Computed values

Task: estimate the r2SCAN+D3(BJ) result for Sn3SSe5 in Cm, No. 8.
Answer: formation energy -0.5 eV atom⁻¹